Simulation summary

- ZnSiSe3 (R-3, No. 148): optB86b-vdW electron effective mass m* 0.09 m0
- InAl2P2As (I-4m2, No. 119): r2SCAN+D4 (remark: doubtful) electron effective mass m* 0.33 m0
- Ga2BP3 (Imm2, No. 44): r²SCAN electron effective mass m* 0.33 m0
- CsSrIrH6 (F-43m, No. 216): rev-vdW-DF2 electron effective mass m* 0.86 m0